- Cl substituting for Si at the coincidence interface of Si-terminated NiSi2(111) with Ti-terminated TiN(111), most stable site, one solute atom per 0.88 nm², matched at 7:12 surface cells, rotated by 10.9°, TiN strained by -2.8% and -2.8%: r2SCAN (remark: an idealized interface, with no sites tried inside the TiN) chlorine solute atomic volume from Voronoi analysis 14.9 Å3
- Cl replacing Ni at the coincidence heterointerface of NiAl(110) and the Si-terminated (111) face of 3C-SiC, minimum-energy site, areal solute density 1/1.16 nm⁻², commensurate 10:14 surface cells, θ = 10.9°, ε(SiC) = 1.4%, -0.6%: r2SCAN (remark: an idealized interface, with no sites tried inside the SiC) chlorine solute atomic volume from Voronoi analysis 16.2 Å3